crystal; space group; case; functional; remark; result
wurtzite GaN; P63mc; Pb on Ga's site, net spin 1 μB at charge 0 and 0 μB at charge -1; r2SCAN + one-dimensional multiphonon theory with HSE06 coupling; "one charge would lose its carrier to a band; such values missed their lab check badly, and real capture can be far faster"; direct multiphonon-emission cross section for conduction-band electron capture at 300 K, q = 0 1.4e-17 cm²
θ-TaN; P-6m2; C(i) migration, path: the lowest for long-range travel; DFT-PBEsol; "a rival form or path lies close; a doubtful electronic state; not checked against measurements"; "lowest eigenvalue of the saddle-point elastic dipole tensor relative to the orientation-averaged ground state (positive for lattice expansion) -20.9 eV; intermediate principal value of the saddle-point elastic dipole tensor relative to the orientation-averaged ground state (positive = expansive) 0.5 eV; largest eigenvalue of ΔPij = Pij(saddle) − ⟨Pij(ground state)⟩ averaged over orientations (positive for lattice expansion) 9.4 eV"
gas-phase ion-pair formation e⁻ + SiMe(OSiH3) → SiMe⁺ + SiH3O⁻ + e⁻; -; -; ωB97M-V//ωB97X-D3(BJ); not checked against measurements; thermodynamic threshold energy at 0 K 9.05 eV
O interstitial in amorphous InGaZnO4; -; at a site where it rests at charge 0 as a peroxide ion, with O bonded to In at 2.12 Å, In at 2.16 Å, and O bonded to In at 2.11 Å; DFT-HSE06; "a learned potential made the glass; not checked against measurements, and a related check on crystals missed; a single hole may be bound too weakly; one site in one model"; effective correlation energy U -0.26 eV
gaseous CrF3; -; name: chromium trifluoride; CCSD(T)//ωB97X-D3(BJ); "not checked against measurements; a large triples correction"; "IP_vert 11.71 eV; adiabatic ionization potential 11.49 eV"
6-atom Ni cluster on α-cristobalite SiO2(101) at 4.9 F nm⁻²; -; -; r2SCAN+rVV10; "this method missed its lab check; reactions weren't searched for, so a lower one may exist"; energy of the surface-bond-breaking configuration relative to the lowest-energy intact configuration -0.50 eV
clean Ge(001)-2×1; -; "reaction Si3H8(g) → Si2H5* + SiH3* (dissociative adsorption; the two halves go to facing atoms of two dimer rows) at whichever two nearby dimer atoms give the lowest path (bare Ge and bare Ge), 2.56 nm² cell"; RPBE//r2SCAN+rVV10; not checked against measurements; "ΔE_ads before reaction (negative if bound) 0.29 eV; ΔE_rxn from the separated reactants to the product -0.48 eV; reaction energy relative to the separated reactants, product at the best site found -0.94 eV"
amorphous oxide with a metal composition of In:Ga:Zn = 10:1:1; -; O atom (bonded to 3 In at 2.08 to 2.17 Å) (the lower in coupling of 2 such), defect-free, melt-quenched sample 4; HSE06 on r2SCAN geometries; "such values missed their lab check; a learned potential made the glass"; C_Q (e²qQ/h) of ¹⁷O 4.55 MHz
wurtzite-type ZnO with sodium substituted on 4.17% and gallium on 4.17% of the cation sites; -; zero external stress, random alloy modelled by one Zn44Na2Ga2O48 SQS; DFT (LDA); not checked against measurements; √(C33^D/ρ) 6.49 km/s
Ge–Si oxidation reaction between HO2⁻ and the Ge(OH)2F–SiH3 molecular cluster model of SiGe in aqueous solution; -; 3 additional explicit water molecules, 1 M etchant, stepwise oxidation; LC-ωPBE-D3(BJ)/SMD//B3LYP-D4; this method missed its lab check; "Gibbs free energy of association of the separated reactants into the reactant complex at 25 °C -8.0 kJ mol⁻¹; ΔG of the first intermediate (adduct) vs. separated reactants at 25 °C -21.4 kJ mol⁻¹; Gibbs energy of the second transition state relative to the separated reactants (Si-O forms and Ge-O breaks, 25 °C) 15.9 kJ/mol; Gibbs energy of the second intermediate relative to the separated reactants (with the bond whole, 25 °C) 5.1 kJ/mol; Gibbs free energy change from the isolated reactants to transition state 3 (germanium–silicon bond scission) at 25 °C 15.3 kJ mol⁻¹; Gibbs energy of the third intermediate relative to the separated reactants (with the bond broken and nothing in its place, 25 °C) -46.0 kJ/mol"
gas-phase dissociative ionization e⁻ + CuCp(SMe2) → CuCp⁺ + Me2S + 2 e⁻; -; -; PBE0-D3(BJ)//ωB97X-D3(BJ); not checked against measurements; thermodynamic threshold energy at 0 K 9.12 eV
amorphous indium zinc oxide with an atomic In:Zn ratio of 1:1; -; "O atom (neighbours Zn at 1.96 Å (which has 4 O), In at 2.07 Å (5 O), In at 2.12 Å (5 O); 2.57 Å from the defect) at interstitial H (charge -1; as H on metal; nearest metals Zn at 1.7 Å, In at 1.8 Å, Zn at 2.7 Å, Zn at 2.8 Å and Zn at 2.8 Å)"; HSE06 ΔSCF on r2SCAN geometries; "not checked against measurements; a learned potential made the glass; usually not the lowest form at this charge; without the cell's charged background, about 0.2 eV higher per unit of positive charge"; O 1s core-level binding energy shift relative to the O average in the defect-free film -0.18 eV
polar Pca2₁ phase of Hf0.5Zr0.5O2 with 6.25 cat.% La and compensating vacancies on 1.56% of O sites; -; zero external stress, random alloy modelled by one Hf15Zr15La2O63 SQS; r2SCAN+rVV10; not checked against measurements; "a-axis lattice constant 5.281 Å; b-axis length 5.066 Å; unit-cell parameter c 5.108 Å"
second transition state in the aqueous cleavage of the Ge-O bond of Ge(OH)3-OSiH3 (a cluster model of SiGe's oxide) by NH2OH (by its O); -; "3 further explicit waters, etchant at 1 mol/L, associative path; at this point: Ge-O breaks and H transfer"; ωB97M-V/SMD//B3LYP-D4; -; "Wiberg bond index (WBI) for the Ge-O bond to the departing group 0.24; IAO charge on the central Ge atom 1.73 e; intrinsic atomic orbital (IAO) charge of the departing oxygen -0.91 e"
the reaction SiIOC(CH3)(CHC(CH3)(O))* → SiOC(CH3)(CHC(CH3)(O))* + I* on Si-terminated IrSi(011) (axes b < a < c); -; -; RPBE//rev-vdW-DF2; not checked against measurements; reaction energy for separately adsorbed reactants and products 0.24 eV
amorphous oxide with a metal composition of In:Ga:Zn = 2:1:1; -; "Ga atom (bonded to 4 O; 3.67 Å from the defect) at an O vacancy holding one H (charge -1; as H on metal; the missing O was bonded to 1 In, 1 Ga and 1 Zn; nearest metals In at 2.2 Å, In at 2.6 Å, Ga at 3.3 Å, Zn at 3.6 Å and Ga at 3.8 Å)"; DFT-r2SCAN; "such values missed their lab check; a learned potential made the glass; it may ionize in a larger cell; metals trap two of the electrons, and in HSE06 such forms are almost never as stable as charge +1; includes a lasting rearrangement of the glass"; "C_Q(⁷¹Ga) 18.8 MHz; quadrupolar asymmetry 0.58"
amorphous gallium zinc oxide with an atomic Ga:Zn ratio of 5:1; -; "Ga atom (bonded to 5 O; 3.98 Å from the defect) at an O vacancy holding one H (charge -1; as H on metal; the missing O was bonded to 3 Ga; nearest metals Ga at 1.5 Å, Ga at 1.7 Å, Ga at 2.1 Å, Ga at 3.2 Å and Ga at 3.4 Å)"; LAK on r2SCAN geometries; "such values missed their lab check; a learned potential made the glass; metals trap two of the electrons, and in HSE06 such forms are almost never as stable as charge +1"; C_Q(⁷¹Ga) 15.3 MHz
Ru(dmbd)(CO)3/O3 thermal ALD process for Ru on Ru(0001); -; doses: 10 Pa for 2 s then 100 Pa for 10 s, with 5 s purges, dmbd: 2,3-dimethylbutadiene; a mean-field microkinetic model on r2SCAN+rVV10//rev-vdW-DF2 (worse than guessing on published processes); "this model missed its lab check; the model has no sink for the precursor's carbon, so any that stays limits growth; the window has gaps; near this end, may be a numerical spike"; minimum temperature of the ALD window, scanned from 50 to 400 °C 200 °C
amorphous oxide with a metal composition of In:Ga:Zn = 1:1:2; -; "O atom (bonded to 1 In and 3 Zn; 3.39 Å from the defect) at an O vacancy (charge 0; the missing O was bonded to 1 Ga and 3 Zn; nearest metals Ga at 1.4 Å, Zn at 1.7 Å, Zn at 2.0 Å, Zn at 2.2 Å and In at 2.9 Å)"; DFT-r2SCAN; "not checked against measurements; a learned potential made the glass; with the core hole its sign may differ"; "ΔEB(O 1s, initial state) with respect to the pristine-film O average -0.21 eV; defect-induced initial-state shift in the O 1s binding energy of the same atom -0.12 eV"
the aqueous cleavage of the Si-O bond of Si(NHSiH3)2(OH)-OSiH3 (a cluster model of silicon oxynitride) by water; -; 3 further explicit waters, in pure water, associative path; LC-ωPBE-D3(BJ)/SMD//B3LYP-D4; this method missed its lab check; "ΔG‡(25 °C, largest rise from reactants or any earlier minimum) 85.0 kJ mol⁻¹; log10 of the pseudo-first-order Eyring rate constant per bond in s⁻¹ at 25 °C in pure water -2.1"
electron-impact dissociative attachment of VOF gas forming VO and F⁻; -; -; PBE0-D3(BJ)//ωB97X-D3(BJ); not checked against measurements; thermodynamic threshold energy at 0 K 2.25 eV
Cu(C2H5)* → Cu(C2H4)* + H* on Cu(111); -; -; harmonic transition-state theory on rev-vdW-DF2; "this method missed its lab check on barriers; the barrier may be too low, as DFT didn't follow the whole path"; "log10 of the rate constant of the forward reaction in s⁻¹ at 200 °C 5.1; log10 of the rate constant of the forward reaction in s⁻¹ at 300 °C 6.4; log10 of the rate constant of the forward reaction in s⁻¹ at 400 °C 7.3; log₁₀(k_−1/s⁻¹), reverse step, per site with θ = 1 for each reacting adsorbate, T = 300 °C 4.4"
pristine Co(0001) surface; -; etch step HBr(g) → Br (on 3 Co) + H (on 3 Co) (HBr breaking its H-Br bond), 0.84 nm² surface cell; r2SCAN+rVV10; -; ZPE(product) − ZPE(separated reactants) 0.05 eV
2H-MoS2; -; oxygen at the sulfur position complexed with a hydrogen interstitial (O(S)–H(i)), 2H polytype, at the measured lattice, charge +1, C3v symmetry, local vibrational mode: the 2nd highest of 3, a bend or wag of H across its bond to O, 2-fold degenerate; DFT-PBEsol; -; harmonic frequency 764 cm^-1